- monoclinic S2Se2SnTa (Pm): LDA average DOS within approximately ±0.2 eV of the Fermi level 0.418 states/eV per atom
- monoclinic Ag3In (100) surface (C2/m), slab thickness = 10.1 Å: optB88-vdW (remark: doubtful) average DOS within approximately ±0.2 eV of the Fermi level 0.287 states/eV per atom
- orthorhombic B4Ta3 (010) surface (Immm), slab thickness = 4.9 Å: PBEsol average DOS within approximately ±0.2 eV of the Fermi level 0.692 states/eV per atom
- trigonal CHf2N2Zr (10-10) surface (P-3m1), slab thickness = 8.4 Å: r2SCAN average DOS within approximately ±0.2 eV of the Fermi level 0.309 states/eV per atom
- tetragonal CNZr2 (110) surface (P4/mmm), slab thickness = 4.6 Å: PBEsol average DOS within approximately ±0.2 eV of the Fermi level 0.348 states/eV per atom
- monoclinic MoNbS3Se (Cm): LDA average DOS within approximately ±0.2 eV of the Fermi level 0.477 states/eV per atom
- rhombohedral CGePb2 (11-20) surface (R3m), slab thickness = 8.2 Å: PBE average DOS within approximately ±0.2 eV of the Fermi level 0.366 states/eV per atom
- orthorhombic ordered WGe0.5Si1.5 (010) surface (Amm2), slab thickness = 9.2 Å: MS2 average DOS within approximately ±0.2 eV of the Fermi level 0.529 states/eV per atom
- B2 AlRu: PBE average DOS within approximately ±0.2 eV of the Fermi level 0.814 states/eV per atom, avg. Fermi velocity v_F 5.438 10⁵ m/s
- CsCl-type CuY (110) surface, slab thickness = 14.7 Å: PBE average DOS within approximately ±0.2 eV of the Fermi level 0.765 states/eV per atom
- L10 FeNi: PBE average DOS within approximately ±0.2 eV of the Fermi level 0.632 states/eV per atom, avg. Fermi velocity v_F 4.527 10⁵ m/s, spin polarisation near the Fermi level -46.94 %, largest on-site spin moment 2.652 μ_B; vs lab value: Fe0.5Ni0.5 (alloy, Fm-3m): ordered moment = 2.54 μB (single crystal, for Fe, 300 K, disordered, neutron scattering)
- Rh: PW91 average DOS within approximately ±0.2 eV of the Fermi level 1.391 states/eV per atom, avg. Fermi velocity v_F 5.787 10⁵ m/s
- cubic Co (001) surface (Fm-3m), slab thickness = 3.5 Å: revPBE average DOS within approximately ±0.2 eV of the Fermi level 1.146 states/eV per atom, spin polarisation near the Fermi level -73.00 %, largest on-site spin moment 1.806 μ_B
- tetragonal CuO2Sn (P4mm), freestanding sheet, thickness of 3 layers: PBE+D3(BJ) (remark: doubtful) average DOS within approximately ±0.2 eV of the Fermi level 0.321 states/eV per atom
- Al, (0001) thin film, thickness ~12 Å, Fe replacing the outermost Al atoms: PBE average DOS within approximately ±0.2 eV of the Fermi level 1.121 states/eV per atom, spin polarisation near the Fermi level -56.55 %, largest on-site spin moment 2.586 μ_B
- tetragonal HfNi2Si2 (100) surface (I4/mmm), slab thickness = 3.7 Å: PW91 average DOS within approximately ±0.2 eV of the Fermi level 0.628 states/eV per atom